{"formula": "(110)-oriented O4RhTa surface", "sg": "I41md", "case": "t_film = 4.7 Å", "xc": "LDA", "electron affinity [eV]": 6.65}
{"formula": "S2Se4Sn3", "sg": "Cm", "case": "two-dimensional structure, 1-layer slab", "xc": "LDA", "remark": "doubtful", "electron affinity [eV]": 5.44}
{"formula": "InAs (indium(III) arsenide)", "case": "slab cut parallel to the (110) plane, ~13 Å thick, outermost As replaced by Sb", "xc": "PBE", "electron affinity [eV]": 4.26}
{"formula": "(100)-oriented As2In3N surface", "sg": "Imm2", "case": "t_film = 4.0 Å", "xc": "PBEsol", "electron affinity [eV]": 3.73}